Simulation summary

crystal; space group; case; functional; remark; substitution energy [eV]
magnesium platinum arsenide (MgPt₅As); #123; Li_Mg, 1 in every 4 substituted; OFR2; -; 1.12
manganese selenide (MnSe); #119; Fe_Mn, 1 in every 16 substituted; DFT-r2SCAN; -; 1.41
niobium telluride (NbTe₄); #15; Bi_Nb, 1 in every 6 substituted; MACE-MPA-0 (machine-learned potential); -; 2.59
intermetallic Ti₃RuPd₄; #123; Au_Pd (next to 8 Pd, 1 Ru and 5 Ti), 1 in every 16 substituted; r2SCAN+SOC; doubtful: it includes the strain energy of another functional's geometry; 0.14
CuPN2; I-42d; Ge substituting for N, 1 in 16; r2SCAN+D3(BJ)+SOC; doubtful: it includes the strain energy of another functional's geometry; 4.67
D03 Fe₃Ga; #225; Mn_Ga, 1 in every 8 substituted; DFT-PBEsol; -; 0.82
Ag₂CdSiS₄; #31; Sn_Si, 1 in every 4 substituted; MACE-MPA-0 (machine-learned potential); -; 0.96
titanium indium carbide (Ti₄In₂C); #141; Mo_Ti (13-fold site), 1 in every 16 substituted; DFT-r2SCAN; -; 0.97
Zn₆S₂Se₃Te; #8; Sb_Se (site 2 of 3), 1 in every 9 substituted; DFT (LDA); doubtful: it includes the strain energy of another functional's geometry; 2.43
Pb₄Sn₄Se₃Te₅; #8; Bi_Pb (site 1 of 3), 1 in every 8 substituted; DFT-r2SCAN; -; 1.30
ZrTaIr2Si2; P21/m; Al substituting for Si (9-fold site), 1 in 8; r2SCAN+D3(BJ)-ATM+SOC; doubtful: it includes the strain energy of another functional's geometry; 0.81
CrB-type NbB; -; Al_B, 1 in every 14 substituted; DFT-HSE06; -; 2.79